At the r2SCAN+U level, monoclinic NpK<sub>2</sub>RbBr<sub>6</sub> in P2<sub>1</sub>/c, no. 14 shows an average Bader volume of Rb of 29.1 Å³, an average Bader volume of K of 23.7 Å³, an average Bader volume of Np of 22.1 Å³ and an average Bader volume of Br of 46.3 Å³. At the r2SCAN+U level, tetragonal FeNiTl<sub>2</sub>F<sub>6</sub> in I4/mmm, no. 139 shows a T<sub>C</sub> of 127 K, a T<sub>MFA</sub> of 178 K, a Curie-Weiss temperature θ<sub>CW</sub> of -154 K, a magnon energy bandwidth of 46 meV, a spin-wave exchange stiffness D of 251 meV Å² and a micromagnetic exchange stiffness of 1.4 pJ/m. At the r²SCAN level, La2ZnIn2 in C2/m shows a compression modulus of 54 GPa. According to r²SCAN, monoclinic La<sub>2</sub>SiO<sub>5</sub> in C2/c, no. 15 has an electron effective mass along a direction 3° from the reciprocal axis c* of 0.71 mₑ, an electron effective mass in a direction tilted 3 degrees from the a axis of 0.97 mₑ and a m<sub>e</sub>* along b of 1.0 mₑ. At the r²SCAN level, orthorhombic Pt<sub>5</sub>BaSi<sub>3</sub> in Cmcm, no. 63 shows a ΔH<sub>f</sub> of -0.88 eV per atom. At the r²SCAN level, tetragonal CuPt<sub>7</sub>Ca<sub>2</sub>P<sub>3</sub> in I-4m2, no. 119 shows an interband part of Im ε(ω) at a photon energy of 3 eV of 11 and an interband part of Im ε(ω) at a photon energy of 5 eV of 6.5. At the r²SCAN level, tetragonal Rh<sub>5</sub>Fe<sub>4</sub> in I4/mmm, no. 139 shows an interband part of Im ε(ω) at a photon energy of 0.5 eV of 114, an interband part of Im ε(ω) at a photon energy of 0.75 eV of 76, an interband part of Im ε(ω) at a photon energy of 1 eV of 52, an interband part of Im ε(ω) at a photon energy of 1.25 eV of 50, an interband part of Im ε(ω) at a photon energy of 1.5 eV of 44 and an interband part of Im ε(ω) at a photon energy of 2 eV of 35. According to r2SCAN+rVV10, rhombohedral ZrLi<sub>2</sub>Cl<sub>6</sub> in R-3, no. 148 has an electron effective mass in the ab plane of 3.6 mₑ and a m<sub>e</sub>*[001] of 25 mₑ.